Calculated properties

Within r²SCAN, Mg3V2Al18 (Fd-3m) is found to have an elastic constant C11 of 167 GPa, an elastic constant C12 of 57.4 GPa and an elastic constant C44 of 68.2 GPa.

NbTaCrO₆ (P4₂nm) was studied in r²SCAN+U, where its Vzz at the Cr nucleus equals -3.47 ×10²¹ V/m², its asymmetry parameter of the electric field gradient at Cr equals 0.13, its absolute value of eQV_zz/h at the chromium nucleus equals 12.6 MHz, its highest ν_NQR(Cr) equals 6.32 MHz, its Vzz at the Ta nucleus equals 8.37 ×10²¹ V/m² and its asymmetry parameter of the electric field gradient at Ta equals 0.02.